DFT results

orthorhombic As$_{4}$GaIn$_{4}$P (space group Imm2, orthorhombic) by DFT-PBEsol → lattice parameter a 4.202 Å, unit cell dimension b 4.215 Å, c-axis length 29.91 Å, calculated density 5.390 g/cm^3, average distance from each atom to its closest neighbor 2.565 Å, average bond length from P to its 4 closest atoms 2.501 Å